| Compound | System | Functional | Remark | Workfunction [eV] |
|---|---|---|---|---|
| Fe | (0001) film, about 10 Å thick | DFT (PBEsol) | doubtful | 5.31 |